Simulation summary

LDA gives Ba₂Br₆KTl [R3] an E_f of -2.0 eV per atom.

PBEsol predicts that Al₃CuGaInO₈ [R3m] has an E_f of -2.3 eV per atom.

LDA predicts that Al₂NiTi [P4/mmm] has an E_f of -0.5 eV per atom.

HSE06 predicts that GeMgPdPt [Pmmm] (remark: doubtful: it includes the strain energy of another functional's geometry) has an E_f of -0.7 eV per atom.

PBEsol predicts that Sr2CuNi2 [Immm] has an E_f of 0.0 eV per atom.

MACE-MPA-0 (machine-learned potential) predicts that Au₄Sc₃Zr [I4mm] has an E_f of -0.6 eV per atom.

HSE06 predicts that CdLi₂Te₄Th [P2/m] has an E_f of -1.1 eV per atom.

MACE-MPA-0 (machine-learned potential) predicts that C₂GeSn₅ [P3m1] has an E_f of 0.6 eV per atom.

OFR2 gives TaNbZnNi [P4mm] an E_f of -0.1 eV per atom.

SevenNet-l3i5 (machine-learned potential) gives AlCu₂Mo [P4/mmm] an E_f of 0.1 eV per atom.

PBEsol predicts that Hg₄S₂Te₃Zn [R3m] has an E_f of -0.2 eV per atom.

r2SCAN predicts that In4AlSb5 [R3m] has an E_f of -0.2 eV per atom.